Task: estimate the r2SCAN+rVV10//rev-vdW-DF2 result for Zn(N(CH3)2)(C2H5) adsorbed on Mo(110) (remark: the same calculation in rev-vdW-DF2 missed its lab check on binding energies).
Answer: harmonic free energy of adsorption at 10 Pa (200 °C) -1.65 eV, harmonic free energy of adsorption at 10 Pa (300 °C) -1.38 eV and harmonic free energy of adsorption at 10 Pa (400 °C) -1.11 eV